Calculations on the band of the O-H stretch of hydrogen-bonded OH bonded to two Al and Hf (2 modes per cell) at the reacting site after the step O-H* + Hf(MeCp)2Me(OMe) → O-Hf(MeCp)2(OMe)* + CH4 on (0001)-oriented α-Al2O3 with a hydroxylated surface (15.3 bridging OH sites/nm²) (1.4 nm² cell) with rev-vdW-DF2 (remark: the product may have lower forms) yield a mean bond distance of the stretching bonds of 0.995 Å.
With r2SCAN, we obtain for an O atom (bonded to 2 In and 1 Zn; 3.10 Å from the defect) at interstitial H (charge +1; as a hydroxyl; nearest metals Zn at 2.6 Å, Zn at 2.6 Å, In at 2.8 Å, In at 2.9 Å and Ga at 3.2 Å) in amorphous InGaZnO4 of low density (5.24 g/cm³) (remark: such values missed their lab check; a learned potential made the glass) a NQCC C_Q for ¹⁷O of 5.51 MHz and an EFG asymmetry parameter η of 0.74.